DFT results

We ran r2SCAN on HSE06 geometries on the Ga–vacancy complex (Ga_Al–v_Al) in α-Al2O3 (charge -1, spin 1, about C1 symmetry, nucleus: Al with 6 O at 1.83 to 1.96 Å, 8.25 Å from the atom with the most spin) and found that its e²qQ/h of ²⁷Al is -1.83 MHz and its spin-up minus spin-down electron count in the atom's Voronoi cell is -0.007 electrons.

We ran r2SCAN+rVV10 on scandium-doped HfO2 in the polar Pca2_1 phase, Sc on 6.25% of cation sites with compensating V_O on 1.56% of O sites ((001) epitaxial film, biaxial strain of +1%, alloy modelled by one Hf30Sc2O63 SQS, spatially uniform switching where the spacer layers turn polar and the polar layers turn into spacers) and found that its volume per cation site at the transition state is 33.90 Å3 and its theoretical band gap (at the transition state) is 4.00 eV.

When the gas-phase oxidative addition IrCp + H2O → IrHCp(OH) is calculated with transition-state theory with Eckart tunneling on r2SCAN-D4//ωB97X-D3(BJ) (remark: the same calculation in ωB97M-V missed its lab check on rates; needs a change of spin, so may be far slower; another path, which needs no crossing of spins, may set the rate; overstated, as the saddle lies below the reactants; may be far slower at low pressure; strong spin-orbit coupling is left out), the log10 of the high-pressure-limit rate constant (cm³ molecule⁻¹ s⁻¹) for the singlet pathway at 100 °C is -9.3, the log10 of the high-pressure-limit rate constant (cm³ molecule⁻¹ s⁻¹) for the singlet pathway at 200 °C is -9.2, the log10 of the high-pressure-limit rate constant (cm³ molecule⁻¹ s⁻¹) for the singlet pathway at 300 °C is -9.2 and the log10 of the high-pressure-limit rate constant (cm³ molecule⁻¹ s⁻¹) for the singlet pathway at 400 °C is -9.2.

When an H atom (neighbours Ga at 1.67 Å (which has 3 O), Ga at 1.76 Å (3 O); nearest O at 2.59 and 2.71 Å) at an O vacancy holding one H (charge +1; as H on metal; the missing O was bonded to 1 In and 2 Ga; nearest metals Ga at 1.6 Å, Ga at 2.0 Å, In at 2.5 Å, Ga at 3.3 Å and Ga at 3.6 Å) in non-crystalline In-Ga oxide of metal composition In:Ga = 1:5 is calculated with HSE06 on r2SCAN geometries (remark: such values missed their lab check, which had only other elements; a learned potential made the glass), the ²H quadrupolar coupling constant (C_Q) is 0.077 MHz and the asymmetry parameter of the nuclear quadrupole interaction is 0.25.

We ran HSE06 on the C–La complex (C_O–La_Hf) in ferroelectric orthorhombic HfO2 (charge 0, spin 1/2, on the O site with 4 Hf at a mean 2.18 Å, about C1 symmetry, nucleus: La with 7 O at 2.28 to 2.77 Å and 1 C at 2.58 Å, part of the defect, 2.58 Å from the atom with the most spin) (remark: the electron may be partly the host's own; the isotropic part lacks core polarization) and found that its smallest-magnitude principal value of the HFC tensor A(¹³⁹La) is -1.26 MHz, its intermediate-magnitude principal value of the ¹³⁹La hyperfine tensor is -21.1 MHz and its largest-magnitude principal value of the ¹³⁹La hyperfine tensor is -26.0 MHz.

When inward diffusion of H at the Cu(100) surface (the most weakly bound atom of an adsorbed layer of 15.4 H atoms/nm² (9 per cell), with the others left on the surface, from its most stable site up to 2.15 Å deep to that 2.15 to 4.3 Å deep) is calculated with BEEF-vdW on rescaled rev-vdW-DF2 geometries (remark: not checked against measurements; a host atom moved far off its site; metastable, as a structure with another adatom moved lies lower; the saddle leads to a state with another adatom moved), the overall energy barrier without zero-point correction is 0.69 eV.

When a Zn atom (bonded to 4 O; 2.73 Å from the defect) at an O vacancy with one H 2.5 Å away (charge -1; as H on metal; the missing O was bonded to 1 In and 3 Zn; the metals nearest to the vacant site are In at 1.6 Å, Zn at 1.8 Å, Zn at 1.8 Å, Zn at 2.1 Å and In at 3.4 Å) in non-crystalline In-Zn oxide of metal composition In:Zn = 1:2 is calculated with HSE06 on r2SCAN geometries (remark: such values missed their lab check; a learned potential made the glass; it may ionize in a larger cell; metals trap two of the electrons, and in HSE06 such forms are almost never as stable as charge +1), the QCC C_Q for Zn-67 is 24.3 MHz.

When a single Co adatom on Ta(110) with Ni in a quarter of its top layer is calculated with PBEsol (remark: not checked against measurements; a lower route may have been missed; the adatom is metastable, as it's lower once it enters or rearranges the surface; it may sink or react before it hops; the adatom is partly embedded, or the surface buckles under it; functionals disagree on its spin; the added element's arrangement is assumed), the adatom migration barrier for hopping in the most favourable direction is 0.981 eV and the adatom–substrate atom exchange barrier is 0.003 eV.

When Al-site Co (Co_Al) in wurtzite AlN (charge 0, spin 2, about Cs symmetry, nucleus: Al with 4 N at 1.88 to 1.90 Å, 3.12 Å from the atom with the most spin, mean of 2 alike) is calculated with r2SCAN on HSE06 geometries, the e²qQ/h of ²⁷Al is 1.40 MHz and the spin-up minus spin-down electron count in the atom's Voronoi cell is 0.009 electrons.

We ran PBEsol ΔSCF on r2SCAN+rVV10 geometries on a surface Si atom (bonded to H and 3 Si; 1.5 Å below the adsorbate-free surface's top heavy atom) beside reacted trisilylamine (split into FH8NSi3 (with F from the slab, with no bond to the surface) and H (on Si)) on Si(100)-(2×1), with one F on each dimer atom (coverage 0.85 per nm²) (remark: its lab check passed, but had no case like this; other products may be lower) and found that its E_B(Si 2p3/2) (adsorbate-free surface E_vac = 0, calibrated to one experimental line) is 105.66 eV and its ΔBE(Si 2p3/2) vs. the substrate peak is 0.03 eV.

When H at an interstitial site in amorphous In-Y oxide (In:Y = 5:1 at. ratio) (mean value over the sites) is calculated with DD-PBE0 + transition-state theory with r2SCAN prefactors (remark: a learned potential made the glass; not checked against measurements; only 4 of 12 sites gave a value; a larger cell would probably lower r2SCAN's barrier at some sites), the log10 rate constant (s⁻¹) at 100 °C for transfer of H from metal to oxygen forming OH, lowest-barrier path, charge state -1 is 0.2, the log10 rate constant (s⁻¹) at 250 °C for transfer of H from metal to oxygen forming OH, lowest-barrier path, charge state -1 is 4.0 and the log10 rate constant (s⁻¹) at 400 °C for transfer of H from metal to oxygen forming OH, lowest-barrier path, charge state -1 is 6.1.

When a Ga dangling bond (backed by three As) with Si in place of the Ga near the interface of Al2O3 on In0.5Ga0.5As(110) (1.1 Å below interface 1 on the In0.5Ga0.5As side, top Al2O3/In0.5Ga0.5As(110) interface) is calculated with HSE06 (remark: one site in one model; shallow levels aren't counted), the thermodynamically stable charge state for E_F at the In0.5Ga0.5As valence band maximum is 1 e and the most stable defect charge when the Fermi energy is at the bottom of the In0.5Ga0.5As conduction band is 0.00 e.

When B at a subsurface interstitial site of Al-terminated NiAl(100) (1.5 B/nm², most stable site at a depth of 2.15–4.3 Å) is calculated with rev-vdW-DF2 (remark: run without spin, though it may be magnetic), the lowest of three vibrational eigenfrequencies with only the B atom free to move is 417 cm⁻¹, the intermediate frequency among the three frozen-host vibrational modes of the boron atom is 602 cm⁻¹ and the vibrational wavenumber of B in the frozen host (highest of its three modes) is 656 cm⁻¹.

When 2-atom Fe cluster on a free-standing MoS2 monolayer with 1/16 of the top-layer S atoms removed (before reaction with the surface) is calculated with HSE06+D3(BJ)//r2SCAN+rVV10 (remark: the same calculation in r2SCAN+rVV10 missed its lab check; only one of the forms has an atom in the vacancy; its magnetic state differs between methods), the energy difference between heaped or upright and flat-lying structures (former minus latter) is 1.92 eV.

When the Si solute atom at the (111) surface of Ir [Fm-3m] (unreconstructed vicinal (332) surface, close-packed B-type steps (triangular microfacet), terrace width 12.5 Å, Si adatom in an fcc hollow site on the terrace, one per 8.1 Å of step length) is calculated with PBEsol, the height relative to the unrelaxed terrace is 1.77 Å and the d_min(Si-Ir) is 2.37 Å.

When the etch step HF(g) → F (on 3 Zn) + H (on 1 O), with the surface's O-Zn parted (HF splitting its H-F bond, starting over Zn and O) on fluorinated wurtzite ZnO(10-10), with 11.9 F per nm² (1.34 nm² cell) is calculated with rev-vdW-DF2//r2SCAN+rVV10 (remark: not checked against measurements; other bonds change too; the surface is metastable, as it has a lower form), the ΔE of the same dissociation, separated reactants to lowest-energy product found, bonding not necessarily as in the equation is -0.90 eV.

When reacted EtOH (split into C2H5O (on Ta) and H (on Ta)) on bare θ-TaN(0001), ending in Ta (coverage = 1.12/nm2) is calculated with r2SCAN on r2SCAN+rVV10 geometries (remark: the surface is metastable, as it has a lower form; other products may be lower), the Φ_(surface+adsorbate) is 4.20 eV.

We ran r2SCAN+rVV10 on the band of the symmetric Si-C stretch of CH3 bonded to Si (mixed with the symmetric Si-O stretch of O bonded to two Si; one mode per cell) at the reacting site before the step O-SiMe3* + Sn(NMe2)4 → O-Sn(NMe2)3* + SiMe3(NMe2) (earlier: SiMe3(NMe2) binds at O-H and loses NMe2 as HNMe2) on low-cristobalite SiO2(101) (single-silanol coverage: 4.9 nm⁻²) (1.6 nm² surface cell) and found that its mean length of the bonds involved in the stretch is 1.860 Å and its k_∥ (Cartesian, interatomic, along the bond) is 15.3 eV/Å².

When a Zn atom (bonded to 4 O; 3.87 Å from the defect) at interstitial H (charge -1; as H on metal; nearest metals In at 1.8 Å, In at 2.0 Å, Zn at 2.4 Å, Zn at 2.7 Å and In at 3.2 Å) in amorphous In-Ga-Zn oxide (In:Ga:Zn = 2:1:2) is calculated with r²SCAN (remark: such values missed their lab check; a learned potential made the glass; usually not the lowest form at this charge), the QCC C_Q for Zn-67 is -21.0 MHz and the asymmetry parameter of the nuclear quadrupole interaction is 0.52.

We ran rev-vdW-DF2//r2SCAN+rVV10 on the etch step (*Ge)2SiCl2 + H(g) → (*Ge)SiHCl2 + *Ge• (H• breaking the Si-Ge back bond, from the Si side; once the site has reacted with 1 Cl2) on dimerized Si0.5Ge0.5(100)-(2×1) with all dimer atoms singly capped by chlorine (before its 2.43 Å bond breaks, one Si at the site has bonded neighbors Cl at 2.03, 2.09 Å and Ge at 2.37, 2.43 Å, simulation cell area 1.22 nm²) (remark: not checked against measurements; includes the strain of a crowded layer; one random arrangement of the alloy) and found that its ΔE_ads prior to reaction (< 0 when bound) is -0.07 eV, its energy change on forming the product from the separated reactants is -1.68 eV and its energy change on forming the product from the separated reactants at the most favourable site identified is -2.31 eV.

We ran r2SCAN ΔSCF on r2SCAN+rVV10 geometries on a surface Zr atom (bonded to 6 O, and to N of the adsorbate; 0.8 Å below the adsorbate-free surface's top heavy atom; one of 2 alike) beside intact adsorbed Zr(NMe2)4 on bare (-111) surface of monoclinic ZrO2 (coverage = 0.75/nm2) (remark: its lab check passed, but had no case like this; at best metastable, as a reacted form is lower; less sure for a transition metal in a compound) and found that its ΔBE(Zr 3d5/2) vs. the substrate peak is -0.27 eV, its initial-state contribution to the substrate-referenced zirconium 3d5/2 binding-energy shift is -0.24 eV and its Zr 3d5/2 final-state shift vs. the substrate line is -0.03 eV.

When P-site Ga (Ga_P) in zinc-blende InP [F-43m] (charge -1, spin 1/2, about C1 symmetry, nucleus: P with 4 In at 2.55 to 2.62 Å, 4.09 Å from the atom with the most spin) is calculated with HSE06 (remark: the isotropic part lacks core polarization), the ³¹P Fermi contact hyperfine constant is 78.4 MHz and the axial hyperfine parameter b of phosphorus-31 (with A∥ = a + 2b) is 17.4 MHz.

We ran harmonic transition-state theory on r2SCAN+rVV10//rev-vdW-DF2 on the reaction RhF6* → RhF5* + F* on Si-terminated MnP-type RhSi(011) (axes b < a < c) precovered with 20.2 Rh per nm² (1.58 nm² cell) (remark: the same calculation in rev-vdW-DF2 missed its lab check on clean surfaces' barriers; may be too fast, as any rise to the separated fragments isn't counted) and found that its common logarithm of the reaction probability per molecule striking the surface from the gas at 300 °C is 0.0.

We ran PBEsol ΔSCF on HSE06 geometries on a C atom (bonded to 3 Si at 1.77 to 1.79 Å; 2.4 Å from the defect's centre; 1.0 Å into the 4H-SiC from the interface at the Si face (0001) of 4H-SiC) at a Si vacancy with added 2 H (charge -2; 3.4 Å into the 4H-SiC from the interface at the Si face (0001) of 4H-SiC) in a stack of SiO2/4H-SiC stack with (0001) and (000-1) interfaces (remark: atoms' shifts narrowly missed their lab check; one small model of the interface) and found that its E_B(C 1s, with defect) − E_B(C 1s, same atom without defect) is -2.51 eV, its C 1s ΔBE, initial-state part (with defect minus without, same atom) is -2.47 eV and its final-state component of the C 1s CLS vs. the same atom in the defect-free cell is -0.04 eV.